First-principles data

crystal; symmetry; system; functional; remark; work function φ [eV]; experiment
ThAgPO; No. 129; (100) surface, d_slab = 7.9 Å; DFT-PBEsol; -; 3.3; -
tetragonal WSi₂; -; (100) surface, d_slab = 8.1 Å; WC; -; 5.0; WSi2 (I4/mmm): work function = 4.62 eV
Mo₃TlSe₃; No. 176; (0001) surface, d_slab = 4.5 Å; WC; doubtful; 4.5; -
RhCoAs; No. 62; (010) surface, d_slab = 3.8 Å; DFT-PBE; -; 4.7; -
NbSe₂; -; two-dimensional crystal; DFT-PBEsol; -; 5.6; -
Pt4SeS7; -; Br substituting for S (site 1 of 3) in a sheet, 1 in 21; DFT-PBE; doubtful; 4.9; -
rutile-type OsO₂; -; (100) surface, d_slab = 4.5 Å; DFT-PBEsol; -; 5.3; -
W₂Mo; No. 69; (001) surface, d_slab = 13.4 Å; PW91; -; 4.8; -